crystal  space group  system  functional  result
ScGaN<sub>2</sub>  P2/m  -  PBEsol  formation energy from the elements -1.10 eV per atom
zinc-blende ZnTe  -  (001) biaxial strain, ε = +0.8%  bond-order (force field)  strain energy per atom 0.714 meV/atom; mean in-plane stress σ<sub>∥</sub> (positive = tensile) 0.511 GPa